Simulation summary

| Compound | Case | Theory | Remark | Quadrupole coupling eQVzz/h of ⁶⁹Ga [MHz] | Field-gradient asymmetry η |
|---|---|---|---|---|---|
| β-Ga2O3 | pair made of interstitial H and substitutional Li on the Ga site (H_i–Li_Ga), charge 0, spin 1/2, on the Ga site with 4 O at a mean 1.84 Å, about C1 symmetry, nucleus: Ga with 4 O at 1.83 to 1.86 Å, 3.28 Å from the atom with the most spin | HSE06 | the sign means little, as η is near 1 | 15.9 | 0.91 |